* bilayer of α-In2Se3 (fourfold side up) on α-In2Se3 (fourfold side down) midway between AbBcA BaCcB and AbBcA CbAaC stacking, at +1% biaxial strain, sites lettered from the bottom, anions in capitals: HSE06-D3(BJ) on r2SCAN+rVV10 geometries (remark: not checked against measurements; sensitive to the layer spacing, which this method didn't relax) stacking energy with respect to AbBcA BaCcB 36.06 meV per unit cell